According to r2SCAN+rVV10, the reaction Zr-O + H2 → Zr-H + H-O of one molecule with one Zr-O bond in Zr2Al2O7 in non-crystalline form (one typical site with d(Zr–O) = 2.16 Å, CN(attacked Zr) = 6 O, CN(leaving O) = 1 Al + 2 Zr, angles at O = 117° and 125° to this bond) (remark: this method missed its lab check on reaction energies; a learned potential made the glass; other bonds change too; the search is unsure in glasses with a metal; the attacked bond doesn't fully break) has a change in Gibbs free energy on reaction at 1 bar per gaseous species and 25 °C of 2.20 eV, a change in Gibbs free energy on reaction at 1 bar per gaseous species and 400 °C of 2.70 eV and a change in Gibbs free energy on reaction at 1 bar per gaseous species and 900 °C of 3.38 eV.

At the r2SCAN+rVV10 level, the reaction Si-C + CH3OH → Si-OCH3 + H-C of one molecule with one Si-C bond in hydrogenated amorphous silicon carbide (a-SiC:H, 42 at.% H, Si40C44H60 cell) (at one 1.88 Å bond picked as typical, with the attacked Si bonded to 3 C and 1 Si, and the leaving C to 2 H and 2 Si at angles of 101°, 113° and 116° to the bond) (remark: this method missed its lab check on reaction energies; the glass is a bond-switching model) shows a change in Gibbs free energy on reaction at 1 bar per gaseous species and 25 °C of 0.98 eV, a change in Gibbs free energy on reaction at 1 bar per gaseous species and 400 °C of 1.68 eV and a change in Gibbs free energy on reaction at 1 bar per gaseous species and 900 °C of 2.58 eV.

According to r2SCAN+rVV10, the reaction Si-N + HCl → Si-Cl + H-N of one molecule with one Si-N bond in Si2N2O in non-crystalline form (one 1.73 Å Si-N bond singled out for a low TS, attacked Si center bearing 1 O and 3 N, outgoing N attached to 3 Si with its other bonds 93° and 156° from the one that breaks) (remark: this method missed its lab check on reaction energies; a learned potential made the glass; the attacked bond doesn't fully break) has a change in Gibbs free energy on reaction at 1 bar per gaseous species and 25 °C of 0.61 eV, a change in Gibbs free energy on reaction at 1 bar per gaseous species and 400 °C of 1.23 eV and a change in Gibbs free energy on reaction at 1 bar per gaseous species and 900 °C of 2.03 eV.

According to r2SCAN+rVV10, the reaction Si-H + NH3 → Si-NH2 + H2 of one molecule with one Si-H bond in amorphous hydrogenated silicon with 10 at.% hydrogen content (simulated as H12Si108) (Si–H bond of 1.51 Å selected to give a low product energy, with 1 H and 3 Si around the attacked Si and 1 Si on the leaving H) (remark: this method missed its lab check on reaction energies; a learned potential made the glass; some cells of the glass have a lower form) has a ΔG_r (byproduct removed to the gas phase, T = 25 °C, p_i = 1 bar for every gas) of -0.52 eV, a ΔG_r (byproduct removed to the gas phase, T = 400 °C, p_i = 1 bar for every gas) of -0.42 eV and a ΔG_r (byproduct removed to the gas phase, T = 900 °C, p_i = 1 bar for every gas) of -0.33 eV.

According to r2SCAN+rVV10, the reaction Hf-O + CH3OH → Hf-OCH3 + H-O of one molecule with one Hf-O bond in HfSiO4 in non-crystalline form (one typical site with d(Hf–O) = 2.11 Å, CN(attacked Hf) = 6 O, CN(leaving O) = 1 Si + 2 Hf, angles at O = 92° and 135° to this bond) (remark: this method missed its lab check on reaction energies; a learned potential made the glass; other bonds change too; the search is unsure in glasses with a metal; the attacked bond doesn't fully break) has a change in Gibbs free energy on reaction at 1 bar per gaseous species and 25 °C of 1.95 eV, a change in Gibbs free energy on reaction at 1 bar per gaseous species and 400 °C of 2.73 eV and a change in Gibbs free energy on reaction at 1 bar per gaseous species and 900 °C of 3.73 eV.

According to r2SCAN+rVV10, the reaction Si-O + CH3OH → Si-OCH3 + H-O of one molecule with one Si-O bond in amorphous SiOCN with 11 at.% H (Si40O40N18C10H14 model) (a single typical 1.64 Å bond between the attacked Si (bound to 2 O, 2 C) and the leaving O (bound to 2 Si, bond angle 120°)) (remark: this method missed its lab check on reaction energies; the glass is a bond-switching model; other bonds change too; the attacked bond doesn't fully break) has a change in Gibbs free energy on reaction at 1 bar per gaseous species and 25 °C of 2.14 eV, a change in Gibbs free energy on reaction at 1 bar per gaseous species and 400 °C of 2.90 eV and a change in Gibbs free energy on reaction at 1 bar per gaseous species and 900 °C of 3.87 eV.

At the r2SCAN+rVV10 level, the reaction Al-O + H2 → Al-H + H-O of one molecule with one Al-O bond in amorphous HfAl2O5 (at one 1.66 Å bond picked for a low transition state, with the attacked Al bonded to 4 O, and the leaving O to 2 Al at an angle of 139° to the bond) (remark: this method missed its lab check on reaction energies; a learned potential made the glass; other bonds change too; the search is unsure in glasses with a metal; the attacked bond doesn't fully break) shows a change in Gibbs free energy on reaction at 1 bar per gaseous species and 25 °C of 1.57 eV, a change in Gibbs free energy on reaction at 1 bar per gaseous species and 400 °C of 2.10 eV and a change in Gibbs free energy on reaction at 1 bar per gaseous species and 900 °C of 2.82 eV.

At the r2SCAN+rVV10 level, the reaction Sc-O + HF → Sc-F + H-O of one molecule with one Sc-O bond in Sc2O3 in non-crystalline form (single 2.18 Å bond chosen for low E_TS, 7 O around the attacked Sc and 4 Sc around the leaving O, whose other bonds make 98°, 104° and 143° with this one) (remark: this method missed its lab check on reaction energies; a learned potential made the glass; other bonds change too; the search is unsure in glasses with a metal; the molecule falls apart with no barrier; the attacked bond doesn't fully break) shows a change in Gibbs free energy on reaction at 1 bar per gaseous species and 25 °C of -0.81 eV, a change in Gibbs free energy on reaction at 1 bar per gaseous species and 400 °C of -0.22 eV and a change in Gibbs free energy on reaction at 1 bar per gaseous species and 900 °C of 0.54 eV.

According to r2SCAN+rVV10, the reaction Si-O + H2 → Si-H + H-O of one molecule with one Si-O bond in amorphous Zn2SiO4 (at one 1.65 Å bond picked for a low product, with the attacked Si bonded to 4 O, and the leaving O to 1 Si and 2 Zn at angles of 91° and 111° to the bond) (remark: this method missed its lab check on reaction energies; a learned potential made the glass; other bonds change too; the search is unsure in glasses with a metal; reducing the cations instead may be far more favourable) has a change in Gibbs free energy on reaction at 1 bar per gaseous species and 25 °C of 0.80 eV, a change in Gibbs free energy on reaction at 1 bar per gaseous species and 400 °C of 1.29 eV and a change in Gibbs free energy on reaction at 1 bar per gaseous species and 900 °C of 1.96 eV.

According to r2SCAN+rVV10, the reaction La-O + HBr → La-Br + H-O of one molecule with one La-O bond in amorphous La2O3 (at one 2.36 Å bond picked for a low product, with the attacked La bonded to 6 O, and the leaving O to 3 La at angles of 105° and 114° to the bond) (remark: this method missed its lab check on reaction energies; a learned potential made the glass; other bonds change too; the search is unsure in glasses with a metal; the molecule falls apart with no barrier; the attacked bond doesn't fully break) has a change in Gibbs free energy on reaction at 1 bar per gaseous species and 25 °C of -2.28 eV, a change in Gibbs free energy on reaction at 1 bar per gaseous species and 400 °C of -1.70 eV and a change in Gibbs free energy on reaction at 1 bar per gaseous species and 900 °C of -0.95 eV.

At the r2SCAN+rVV10 level, the reaction Ge-Se + H2O → Ge-OH + H-Se of one molecule with one Ge-Se bond in GeSe in non-crystalline form (for one 2.52 Å Ge–Se bond chosen for its low-energy transition state, attacked Ge coordinated by 3 Se, leaving Se by 2 Ge, Ge–Se–Ge angle 89°) (remark: this method missed its lab check on reaction energies; a learned potential made the glass; the attacked bond doesn't fully break) shows a change in Gibbs free energy on reaction at 1 bar per gaseous species and 25 °C of 0.68 eV, a change in Gibbs free energy on reaction at 1 bar per gaseous species and 400 °C of 1.25 eV and a change in Gibbs free energy on reaction at 1 bar per gaseous species and 900 °C of 1.95 eV.

At the r2SCAN+rVV10 level, the reaction Ga-O + HCl → Ga-Cl + H-O of one molecule with one Ga-O bond in Ga2O3 in non-crystalline form (scission of a representative 1.84 Å bond, with 4 O around the attacked gallium and 3 Ga around the leaving oxygen, whose other bonds lie 114° and 114° from it) (remark: this method missed its lab check on reaction energies; a learned potential made the glass; other bonds change too; the search is unsure in glasses with a metal; the molecule falls apart with no barrier; the attacked bond doesn't fully break) shows a change in Gibbs free energy on reaction at 1 bar per gaseous species and 25 °C of 1.38 eV, a change in Gibbs free energy on reaction at 1 bar per gaseous species and 400 °C of 2.00 eV and a change in Gibbs free energy on reaction at 1 bar per gaseous species and 900 °C of 2.81 eV.

At the r2SCAN+rVV10 level, the reaction Al-N + NH3 → Al-NH2 + H-N of one molecule with one Al-N bond in amorphous Al3O3N (at one 1.88 Å bond picked for a low transition state and for a low product, with the attacked Al bonded to 4 O and 1 N, and the leaving N to 4 Al at angles of 89°, 109° and 110° to the bond) (remark: this method missed its lab check on reaction energies; a learned potential made the glass; other bonds change too; the search is unsure in glasses with a metal; the attacked bond doesn't fully break) shows a change in Gibbs free energy on reaction at 1 bar per gaseous species and 25 °C of -0.44 eV, a change in Gibbs free energy on reaction at 1 bar per gaseous species and 400 °C of 0.22 eV and a change in Gibbs free energy on reaction at 1 bar per gaseous species and 900 °C of 1.06 eV.

According to r2SCAN+rVV10, the reaction Si-OH + HBr → Si-Br + H2O of one molecule with one Si-OH bond in a-SiO2 with OH:Si = 1:6 (Si36O75H6 cell) (for cleavage of one typical Si–O bond of length 1.61 Å, Si center bound to 4 O, departing O bound to 1 H and 1 Si, Si–O–H angle 125°) (remark: this method missed its lab check on reaction energies; the glass is a bond-switching model) has a ΔG_r (byproduct removed to the gas phase, T = 25 °C, p_i = 1 bar for every gas) of 0.52 eV, a ΔG_r (byproduct removed to the gas phase, T = 400 °C, p_i = 1 bar for every gas) of 0.48 eV and a ΔG_r (byproduct removed to the gas phase, T = 900 °C, p_i = 1 bar for every gas) of 0.44 eV.

According to r2SCAN+rVV10, the reaction Sn-O + H2O → Sn-OH + H-O of one molecule with one Sn-O bond in SnO2 in non-crystalline form (scission of a representative 2.05 Å bond, with 6 O around the attacked tin and 3 Sn around the leaving oxygen, whose other bonds lie 102° and 130° from it) (remark: this method missed its lab check on reaction energies; a learned potential made the glass; other bonds change too; the search is unsure in glasses with a metal; the attacked bond doesn't fully break; includes a lasting rearrangement of the glass) has a change in Gibbs free energy on reaction at 1 bar per gaseous species and 25 °C of 1.01 eV, a change in Gibbs free energy on reaction at 1 bar per gaseous species and 400 °C of 1.68 eV and a change in Gibbs free energy on reaction at 1 bar per gaseous species and 900 °C of 2.53 eV.